Simulation summary

gaseous Hf(NMe2)3(OSiH3), name: tris(dimethylamido)(siloxo)hafnium
functional: G0W0@ωB97X-D3(BJ)//ωB97X-D3(BJ)
remark: not checked against measurements
binding energy of occupied level 13 counted down from the HOMO, degenerate levels counted once: 22.8 eV
binding energy of occupied level 14 counted down from the HOMO, degenerate levels counted once: 27.0 eV
binding energy of occupied level 15 counted down from the HOMO, degenerate levels counted once: 28.8 eV

gaseous GaCl2(AsH3), name: (arsine)dichlorogallium
functional: G0W0@ωB97X-D3(BJ)//ωB97X-D3(BJ)
remark: not checked against measurements
binding energy of occupied level 13 counted down from the HOMO, degenerate levels counted once: 24.1 eV
binding energy of occupied level 14 counted down from the HOMO, degenerate levels counted once: 24.4 eV
binding energy of occupied level 15 counted down from the HOMO, degenerate levels counted once: 26.7 eV
binding energy of occupied level 16 counted down from the HOMO, degenerate levels counted once: 26.7 eV

gaseous MoCp2F2, name: bis(cyclopentadienyl)difluoromolybdenum
functional: G0W0@ωB97X-D3(BJ)//ωB97X-D3(BJ)
remark: not checked against measurements
binding energy of occupied level 13 counted down from the HOMO, degenerate levels counted once: 13.9 eV
binding energy of occupied level 14 counted down from the HOMO, degenerate levels counted once: 14.5 eV
binding energy of occupied level 15 counted down from the HOMO, degenerate levels counted once: 14.5 eV
binding energy of occupied level 16 counted down from the HOMO, degenerate levels counted once: 18.1 eV
binding energy of occupied level 17 counted down from the HOMO, degenerate levels counted once: 18.4 eV
binding energy of occupied level 18 counted down from the HOMO, degenerate levels counted once: 18.9 eV

gaseous Mo(NtBu)Br, name: bromo(tert-butylimido)molybdenum
functional: G0W0@ωB97X-D3(BJ)//ωB97X-D3(BJ)
remark: not checked against measurements
binding energy of occupied level 13 counted down from the HOMO, degenerate levels counted once: 14.3 eV
binding energy of occupied level 14 counted down from the HOMO, degenerate levels counted once: 15.6 eV
binding energy of occupied level 15 counted down from the HOMO, degenerate levels counted once: 15.9 eV
binding energy of occupied level 16 counted down from the HOMO, degenerate levels counted once: 18.1 eV
binding energy of occupied level 17 counted down from the HOMO, degenerate levels counted once: 22.7 eV
binding energy of occupied level 18 counted down from the HOMO, degenerate levels counted once: 23.0 eV

gaseous La(SiMe3)Cl2, name: dichloro(trimethylsilyl)lanthanum
functional: G0W0@ωB97X-D3(BJ)//ωB97X-D3(BJ)
remark: not checked against measurements
binding energy of occupied level 13 counted down from the HOMO, degenerate levels counted once: 22.8 eV
binding energy of occupied level 14 counted down from the HOMO, degenerate levels counted once: 23.2 eV
binding energy of occupied level 15 counted down from the HOMO, degenerate levels counted once: 23.4 eV
binding energy of occupied level 16 counted down from the HOMO, degenerate levels counted once: 26.5 eV
binding energy of occupied level 17 counted down from the HOMO, degenerate levels counted once: 26.8 eV

gaseous IrH(PF3), name: hydrido(trifluorophosphine)iridium
functional: G0W0@ωB97X-D3(BJ)//ωB97X-D3(BJ)
remark: not checked against measurements
binding energy of occupied level 13 counted down from the HOMO, degenerate levels counted once: 38.1 eV
binding energy of occupied level 14 counted down from the HOMO, degenerate levels counted once: 39.6 eV

gaseous WCl5(OEt), name: pentachloro(ethoxo)tungsten
functional: G0W0@ωB97X-D3(BJ)//ωB97X-D3(BJ)
remark: not checked against measurements
binding energy of occupied level 13 counted down from the HOMO, degenerate levels counted once: 14.9 eV
binding energy of occupied level 14 counted down from the HOMO, degenerate levels counted once: 16.0 eV
binding energy of occupied level 15 counted down from the HOMO, degenerate levels counted once: 17.3 eV
binding energy of occupied level 16 counted down from the HOMO, degenerate levels counted once: 18.0 eV
binding energy of occupied level 17 counted down from the HOMO, degenerate levels counted once: 21.5 eV
binding energy of occupied level 18 counted down from the HOMO, degenerate levels counted once: 24.7 eV

gaseous CoBr2, name: cobalt dibromide
functional: G0W0@ωB97X-D3(BJ)//ωB97X-D3(BJ)
remark: not checked against measurements
binding energy of occupied level 13 counted down from the HOMO, degenerate levels counted once: 15.5 eV
binding energy of occupied level 14 counted down from the HOMO, degenerate levels counted once: 24.0 eV
binding energy of occupied level 15 counted down from the HOMO, degenerate levels counted once: 24.3 eV

gaseous Cr(CO)5(OH2), name: aquapentacarbonylchromium
functional: G0W0@ωB97X-D3(BJ)//ωB97X-D3(BJ)
remark: not checked against measurements
binding energy of occupied level 13 counted down from the HOMO, degenerate levels counted once: 19.2 eV
binding energy of occupied level 14 counted down from the HOMO, degenerate levels counted once: 20.4 eV
binding energy of occupied level 15 counted down from the HOMO, degenerate levels counted once: 33.8 eV
binding energy of occupied level 16 counted down from the HOMO, degenerate levels counted once: 34.4 eV

gaseous GeHFCl, name: chlorofluorogermyl radical
functional: G0W0@ωB97X-D3(BJ)//ωB97X-D3(BJ)
remark: not checked against measurements
binding energy of occupied level 13 counted down from the HOMO, degenerate levels counted once: 36.2 eV

gaseous OsS2, name: osmium disulfide
functional: G0W0@ωB97X-D3(BJ)//ωB97X-D3(BJ)
remark: not checked against measurements
binding energy of occupied level 13 counted down from the HOMO, degenerate levels counted once: 12.7 eV
binding energy of occupied level 14 counted down from the HOMO, degenerate levels counted once: 13.1 eV
binding energy of occupied level 15 counted down from the HOMO, degenerate levels counted once: 13.2 eV
binding energy of occupied level 16 counted down from the HOMO, degenerate levels counted once: 13.6 eV
binding energy of occupied level 17 counted down from the HOMO, degenerate levels counted once: 21.3 eV
binding energy of occupied level 18 counted down from the HOMO, degenerate levels counted once: 21.9 eV

gaseous FeI2(CO)4, name: tetracarbonyldiiodoiron
functional: G0W0@ωB97X-D3(BJ)//ωB97X-D3(BJ)
remark: not checked against measurements
binding energy of occupied level 13 counted down from the HOMO, degenerate levels counted once: 20.5 eV
binding energy of occupied level 14 counted down from the HOMO, degenerate levels counted once: 21.2 eV
binding energy of occupied level 15 counted down from the HOMO, degenerate levels counted once: 36.3 eV

gaseous NbCl5(thf), name: pentachloro(tetrahydrofuran)niobium
functional: G0W0@ωB97X-D3(BJ)//ωB97X-D3(BJ)
remark: not checked against measurements
binding energy of occupied level 13 counted down from the HOMO, degenerate levels counted once: 13.6 eV
binding energy of occupied level 14 counted down from the HOMO, degenerate levels counted once: 13.8 eV
binding energy of occupied level 15 counted down from the HOMO, degenerate levels counted once: 13.8 eV
binding energy of occupied level 16 counted down from the HOMO, degenerate levels counted once: 14.5 eV
binding energy of occupied level 17 counted down from the HOMO, degenerate levels counted once: 15.3 eV
binding energy of occupied level 18 counted down from the HOMO, degenerate levels counted once: 16.0 eV

gaseous AlCl(OSiMe3), name: chloro(trimethylsiloxo)aluminium
functional: G0W0@ωB97X-D3(BJ)//ωB97X-D3(BJ)
remark: not checked against measurements
binding energy of occupied level 13 counted down from the HOMO, degenerate levels counted once: 23.0 eV
binding energy of occupied level 14 counted down from the HOMO, degenerate levels counted once: 24.8 eV
binding energy of occupied level 15 counted down from the HOMO, degenerate levels counted once: 29.7 eV

gaseous PtMe2(PMe3), name: dimethyl(trimethylphosphine)platinum
functional: G0W0@ωB97X-D3(BJ)//ωB97X-D3(BJ)
remark: not checked against measurements
binding energy of occupied level 13 counted down from the HOMO, degenerate levels counted once: 15.7 eV
binding energy of occupied level 14 counted down from the HOMO, degenerate levels counted once: 18.3 eV
binding energy of occupied level 15 counted down from the HOMO, degenerate levels counted once: 20.4 eV
binding energy of occupied level 16 counted down from the HOMO, degenerate levels counted once: 21.6 eV
binding energy of occupied level 17 counted down from the HOMO, degenerate levels counted once: 22.9 eV
binding energy of occupied level 18 counted down from the HOMO, degenerate levels counted once: 24.7 eV

gaseous PGMEA, name: 1-methoxy-2-propyl acetate
functional: G0W0@ωB97X-D3(BJ)//ωB97X-D3(BJ)
binding energy of occupied level 13 counted down from the HOMO, degenerate levels counted once: 16.0 eV
binding energy of occupied level 14 counted down from the HOMO, degenerate levels counted once: 16.3 eV
binding energy of occupied level 15 counted down from the HOMO, degenerate levels counted once: 16.7 eV
binding energy of occupied level 16 counted down from the HOMO, degenerate levels counted once: 16.8 eV
binding energy of occupied level 17 counted down from the HOMO, degenerate levels counted once: 17.1 eV
binding energy of occupied level 18 counted down from the HOMO, degenerate levels counted once: 18.8 eV

gaseous Rh(iPr-amd), name: (N,N'-diisopropylacetamidinato)rhodium
functional: G0W0@ωB97X-D3(BJ)//ωB97X-D3(BJ)
remark: not checked against measurements; a ground state's spin is unsure; spin-contaminated
binding energy of occupied level 13 counted down from the HOMO, degenerate levels counted once: 12.7 eV
binding energy of occupied level 14 counted down from the HOMO, degenerate levels counted once: 13.5 eV
binding energy of occupied level 15 counted down from the HOMO, degenerate levels counted once: 13.6 eV
binding energy of occupied level 16 counted down from the HOMO, degenerate levels counted once: 14.1 eV
binding energy of occupied level 17 counted down from the HOMO, degenerate levels counted once: 14.5 eV
binding energy of occupied level 18 counted down from the HOMO, degenerate levels counted once: 15.1 eV